Simulation summary

## Ga₂LaO₆Y [R32]
r²SCAN results
remark: doubtful: the cell and its end members may not have kept one structure
mixing energy relative to LaGaO₃ and YGaO₃ in the R3̄c structure: 12.51 meV per atom